free-standing ZrO₂ slab (parent phase: polar orthorhombic Pca21, orientation: (001), cation layers: 6), [001] polar axis, 1×2 in-plane supercell, 1 extra O²⁻ on the positive surface and 1 missing from the negative surface per 53 Å² / PBEsol on r2SCAN+rVV10 geometries (remark: not checked against measurements) / specific surface energy (mean of both faces): 1.8 J/m^2 / ΔE_tot w.r.t. the bulk P21/c phase: 543.5 meV per cation / energy of the parent bulk crystal relative to the bulk monoclinic (P21/c) phase: 52.3 meV per cation / vacuum-level shift on going from the negatively to the positively polarised face: -0.57 eV
free-standing (112) slab of tetragonal (P42/nmc) HfO₂ with 3 cation layers, 3.6 x 3.6 x 5.2 Å reference cell for hkl, uncovered surfaces, symmetry kept fixed / PBEsol on r2SCAN+rVV10 geometries (remark: not checked against measurements; keeps its phase only while its symmetry is held) / specific surface energy (mean of both faces): 1.9 J/m^2 / ΔE_tot w.r.t. the bulk P21/c phase: 1541.3 meV per cation / absolute vacuum-level difference between the two surfaces: 0.00 eV
free-standing (001) slab of tetragonal (P42/nmc) Hf₀.₅Zr₀.₅O₂ with 7 cation layers, clean slab, Hf and Zr on alternating planes, indexed to a 3.6 × 3.6 × 5.2 Å bulk cell / r2SCAN+rVV10 (remark: not checked against measurements) / specific surface energy (mean of both faces): 1.7 J/m^2 / ΔE_tot w.r.t. the bulk P21/c phase: 483.5 meV per cation / energy of the parent bulk crystal relative to the bulk monoclinic (P21/c) phase: 94.5 meV per cation / absolute vacuum-level difference between the two surfaces: 0.01 eV
freestanding anatase-phase (I41/amd) TiO₂ nanosheet with (112) faces and 6 cation layers, bare slab, in-plane cell relaxed, areas from the unrelaxed cell / r2SCAN on r2SCAN+rVV10 geometries (remark: not checked against measurements) / specific surface energy (mean of both faces): 1.0 J/m^2 / absolute vacuum-level difference between the two surfaces: 0.00 eV